First-principles data

FeWO3F3 [R3, no. 146] by DFT (r2SCAN) → mass density 5.36 g/cc, energy above the lowest-energy combination of other phases 14 meV per atom, cohesion energy 5.43 eV per atom
BiAuO(SO4) [C2/m] by r²SCAN+rVV10 → volume per atom 16 Å3/atom
Cm6NiSbAs [P-6, no. 174] by DFT (r2SCAN) → incompressibility 62 GPa
Mn5Ge [Cmmm] by DFT (r2SCAN) (remark: the magnetic order is undecided) → magnetic moment 0.4 μ_B/atom
Cu2ZrRuO6 [P2/m, no. 10] by DFT (r2SCAN) → volume per atom 12 Å3/atom
ZnWSiN4 [Pm] by DFT (r2SCAN) → maximum local magnetic moment 0.15 μ_B, spontaneous magnetization 0.01 T, unsigned degree of spin polarisation at EF 35 %, energetic preference for ferromagnetism over the lowest-lying alternative ordering 11 meV per magnetic atom
TiSeF8 [P21/c] by r²SCAN+rVV10 → volume per atom 14 Å3/atom
ZrNb2O5 [P21/c] by DFT (r2SCAN) → mass density 6.55 g/cc, energy above the lowest-energy combination of other phases 31 meV per atom, cohesion energy 7.09 eV per atom, DOS at EF 0.12 per eV per atom
Ba2HgAs2 [Ibam, no. 72] by r²SCAN+rVV10 → magnetic moment 0.0 μ_B/atom
Mn2GaGe [I4/mmm, no. 139] by DFT (r2SCAN) → mass density 7.10 g/cc, energy above the lowest-energy combination of other phases 62 meV per atom, cohesion energy 3.43 eV per atom, DOS at EF 0.43 per eV per atom
Ti4CrFeC4H2 [P4mm, no. 99] by DFT (r2SCAN) → mass density 5.06 g/cc, energy above the lowest-energy combination of other phases 90 meV per atom, cohesion energy 5.78 eV per atom, DOS at EF 0.27 per eV per atom
TiCr2Ir3 [P2/c, no. 13] by DFT (r2SCAN) → maximum local magnetic moment 2.67 μ_B, spontaneous magnetization 0.00 T, unsigned degree of spin polarisation at EF 0.00 %, energetic preference for ferromagnetism over the lowest-lying alternative ordering -237 meV per magnetic atom
Re3HSe4 [P-1, no. 2] by hybrid DFT (HSE06) → calculated electronic band gap 1.8 eV
Mn3Co4Ge6 [Cmm2, no. 35] by DFT (r2SCAN) → maximum local magnetic moment 3.99 μ_B, spontaneous magnetization 0.70 T, unsigned degree of spin polarisation at EF 16 %, energetic preference for ferromagnetism over the lowest-lying alternative ordering 8 meV per magnetic atom
ThTi6N2 [P2_12_12, no. 18] by DFT (r2SCAN) → volume per atom 16 Å3/atom
lithium indium telluride (LiInTe2) [R-3m, no. 166] by r²SCAN+rVV10 → magnetic moment 0.0 μ_B/atom
PtAlCrSe4 [C2/m, no. 12] by r²SCAN+rVV10 (remark: the magnetic order is undecided) → maximum local magnetic moment 3.42 μ_B, spontaneous magnetization 0.02 T, unsigned degree of spin polarisation at EF 2 %, energetic preference for ferromagnetism over the lowest-lying alternative ordering 0.0 meV per magnetic atom
TiNb4S8 [P6_3/mmc, no. 194], double counting: fixed, bands: pbesol, kelvin: 600 by PBEsol+DMFT at 600 K with a fixed double counting → smaller of the magnetic-ion shares of the valence and conduction band edge states in DMFT, taken as 0 when no gap exists or a wide band sets it 0.00 %
BiRuO4 [Pna21] by DFT (r2SCAN) → incompressibility 102 GPa
Re5Os4B [P63/mmc] by DFT (r2SCAN) → shear elastic modulus 220 GPa, elastic modulus 557 GPa
EuPtTiTe5 [P21/m] by DFT (r2SCAN) → volume per atom 29 Å3/atom
ScV6O8 [I-42m, no. 121] by DFT (r2SCAN) → incompressibility 167 GPa
ZrNbAl [Amm2] by DFT (r2SCAN) → mass density 6.27 g/cc, energy above the lowest-energy combination of other phases 32 meV per atom, cohesion energy 5.59 eV per atom, DOS at EF 0.93 per eV per atom
BiMo2O7 [P2_1/m, no. 11] by r²SCAN+U+rVV10 (remark: the magnetic order is undecided) → magnetic moment 0.0 μ_B/atom